First-principles data

Formula; Symmetry; System; Theory; Computed E_g [eV]
In2Sr3O6; I4/mmm, no. 139; +1.5% isotropic strain within the (001) plane; HLE16; 2.00
Al8Fe4Hf; I4/mmm, no. 139; -; PBEsol; 0.00